Calculated properties

crystal	case	method	remark	result
Se-for-N substitution at an N dangling-bond site back-bonded to two Si, near the Si2N2O/Si(001) interface	0.4 Å into the a-Si2N2O from interface 1	TASK	one site in one model; one charge is only metastable; the same calculation in HSE06 missed its lab check	(+1/0) charge transition level above the Si VBM -0.51 eV
interstitial H near the interface of HfSiO4 on Si(001)	0.1 Å into the amorphous HfSiO4 from interface 2, the lower (001) face of Si against HfSiO4, bonded to 2 Si at charge +1, bonded to 1 Si at charge -1	r2SCAN meta-GGA	one site in one model; a metastable level in HSE06; the same calculation in HSE06 missed its lab check	(+1/0) charge transition level above the Si VBM 0.49 eV; (0/-1) charge transition level above the Si VBM 0.45 eV
interstitial O near the interface of ZrO2/SiO2 on Si(001)	0.9 Å into the amorphous SiO2 from interface 1, the upper (001) face of Si against SiO2, bonded to 2 Si at charge +1, bonded to 2 Si at charge -2	TASK	one site in one model; one charge is only metastable; its rebonding leaves an atom further out short of a bond; the defect moves or rebonds away from this site; not converged with the cell's size; the same calculation in HSE06 missed its lab check	(+1/0) charge transition level above the Si VBM -0.15 eV
regular Si-Si bond + F near the SiO2/Si(001) interface (model 2)	distance from interface 1 into the Si: 1.9 Å	HISS	one site in one model; the passivant doesn't stay bonded at the defect; the defect moves or rebonds away from this site; its rebonding leaves an atom further out short of a bond; the same calculation in HSE06 missed its lab check	(+1/-1) charge transition level above the Si VBM 1.24 eV
vacancy on the Si site with added H near the Si3N4/Si(001) interface	distance from interface 1 into the Si: 3.8 Å	TASK	one site in one model; a broken-symmetry spin state; the same calculation in HSE06 missed its lab check	(0/-1) charge transition level above the Si VBM 0.74 eV; (-1/-2) charge transition level above the Si VBM 0.98 eV
B_Si + H near the Si4O5N2/Si(001) interface	distance from interface 1 into the Si: 7.7 Å	HISS	one site in one model; one charge is only metastable; the passivant doesn't stay bonded at the defect; the same calculation in HSE06 missed its lab check	(-1/-2) charge transition level above the Si VBM 1.79 eV
H interstitial near the interfaces of Hf0.5Zr0.5O2 on SiO2 on Si(001)	depth 0.7 Å in the amorphous SiO2, from interface 2 (the first interface between SiO2 and Hf0.5Zr0.5O2), 1 O neighbours in charge state +1, 1 Hf in charge state -1	r2SCAN meta-GGA	one site in one model; one charge is only metastable; the H stays a proton, with its electrons on the stack's own atoms; its depth differs with its charge; the same calculation in HSE06 missed its lab check	(0/-1) charge transition level above the Si VBM -1.70 eV
C_Si + H near the HfO2/Si(001) interface	3.2 Å beneath the top (001) surface of Si in contact with HfO2, interface 1	TASK	one site in one model; one charge is only metastable; the passivant doesn't stay bonded at the defect; its depth differs with its charge; the same calculation in HSE06 missed its lab check	(+1/0) charge transition level above the Si VBM 1.38 eV
H interstitial near the Si(001) interface with Al2O3	0.5 Å into the amorphous Al2O3 from interface 1, the upper (001) face of Si against Al2O3, bonded to 1 O at charge +1, bonded to 1 Al at charge -1	HISS	one site in one model; its depth differs with its charge; the same calculation in HSE06 missed its lab check	(+1/-1) charge transition level above the Si VBM 1.27 eV